First-principles data

r2SCAN gives CaZr$_5$C$_3$ (No. 147) a V/N of 20 Å^3/atom.
r2SCAN predicts that V$_5$GaSb$_2$ (No. 140) has a modulus of rigidity (G) of 82 GPa and an elastic modulus of 195 GPa.
r2SCAN gives the (110) surface of Mg2Rh5ZnB2 (P4/mbm) a work function of 4.3 eV.
HSE06 predicts that Li$_2$GeIrO$_6$ (No. 34) has a theoretical band gap of 2.0 eV.
r2SCAN gives Al$_6$Ge (No. 63) a net magnetization of 0.0 μB per atom.
r2SCAN predicts that Ca$_3$AsP (No. 62) has a B$_0$ of 48 GPa.
AFQMC on cohesion (with the RPA's size correction) predicts that Y$_2$Ti$_2$O$_7$ (yttrium dititanate) (No. 12) has an AFQMC atomization energy per atom of 6.95 eV atom⁻¹ and a correlation share of E$_{coh}$ of 34 %.
r2SCAN predicts that AuGeN (No. 160) has a net magnetization of 0.0 μB per atom.
r2SCAN+U predicts that Y$_2$Ni$_2$O$_5$ (No. 11) has a net magnetization of 0.0 μB per atom.
r2SCAN gives Er$_2$Re$_4$Mn$_3$B$_6$ (No. 166) a modulus of rigidity (G) of 131 GPa and an elastic modulus of 313 GPa.
r2SCAN gives Fe2RhGe (F-43m) a formation energy from the elements of -0.2 eV atom⁻¹.
r2SCAN+rVV10 predicts that Bi$_2$Sb$_2$TeSe$_5$ (No. 2) has an E$_{compound}$ − E$_{competing}$ phases of 27 meV atom⁻¹.